Formula	Symmetry	Functional	Result
Hf₅Zn₂Al	I4/mmm	PBEsol	c33 140.8 GPa; c44 84.00 GPa; ν_VRH 0.311; longitudinal sound speed in the polycrystalline material 3.952 km/s; isotropic aggregate V_S 2.070 km/s; Debye temperature from elastic wave velocities 260.5 K
SnSi7	P-4m2	PBEsol	c33 138.4 GPa; c44 63.64 GPa; ν_VRH 0.240; Vickers hardness (empirical model) 8.015 GPa; longitudinal sound speed in the polycrystalline material 7.155 km/s; isotropic aggregate V_S 4.186 km/s
MgCd3S4	R-3m	PBEsol	c33 133.5 GPa; c44 42.03 GPa; ν_VRH 0.290; longitudinal sound speed in the polycrystalline material 5.090 km/s; isotropic aggregate V_S 2.771 km/s; Debye temperature from elastic wave velocities 343.7 K
BaRu₃Cu₂	P6/mmm	PBEsol	c33 238.0 GPa; c44 64.15 GPa; ν_VRH 0.372; longitudinal sound speed in the polycrystalline material 4.707 km/s; isotropic aggregate V_S 2.126 km/s; Debye temperature from elastic wave velocities 279.1 K
SrCaCr₂O₈	I-4m2	r²SCAN	c33 184.7 GPa; c44 29.63 GPa; ν_VRH 0.345; longitudinal sound speed in the polycrystalline material 5.549 km/s; isotropic aggregate V_S 2.701 km/s; Debye temperature from elastic wave velocities 370.1 K
LaRuFeSi₂	I-4m2	PBEsol	c33 169.6 GPa; c44 79.02 GPa; ν_VRH 0.262; longitudinal sound speed in the polycrystalline material 5.725 km/s; isotropic aggregate V_S 3.253 km/s; Debye temperature from elastic wave velocities 422.1 K
Ba₂RuMgN	P4/mmm	PBEsol	c33 259.0 GPa; c44 24.33 GPa; ν_VRH 0.298; longitudinal sound speed in the polycrystalline material 4.079 km/s; isotropic aggregate V_S 2.187 km/s; Debye temperature from elastic wave velocities 248.0 K
Ti₃NbRu₂	P4/mmm	r²SCAN	c33 263.1 GPa; c44 84.03 GPa; ν_VRH 0.303; longitudinal sound speed in the polycrystalline material 6.175 km/s; isotropic aggregate V_S 3.283 km/s; Debye temperature from elastic wave velocities 438.8 K